Computed values

formula & method & interface energy [J/m²] \\
\hline
interface between Ni2In and AlAs(110) & r2SCAN meta-GGA & 0.81 \\
interface between Ga and InGaP2(001) & r2SCAN meta-GGA & 0.71 \\
interface between ErPt3 and CdZnTe2(110) & r2SCAN meta-GGA & 0.50 \\
interface between TaN and AlAs(001) & r2SCAN meta-GGA & 0.21 \\
interface between ZrCo and 3C-SiC(110) & r2SCAN meta-GGA & 1.20 \\
interface between Er3Si5 and InAlP2(001) & r2SCAN meta-GGA & -0.16 \\
LuB2 on GaN(000-1) & r2SCAN meta-GGA & 0.25 \\
EuSi2 on diamond(001) & r2SCAN meta-GGA & 3.93 \\
interface between Yb3Si5 and SiGe(110) & r2SCAN meta-GGA & 0.80 \\
interface between Ni2In and 4H-SiC(000-1) & r2SCAN meta-GGA & 0.85 \\
interface between Yb and AlGaAs2(001) & r2SCAN meta-GGA & -2.50 \\
ZrCo2 on GaN(000-1) & r2SCAN meta-GGA & 1.01 \\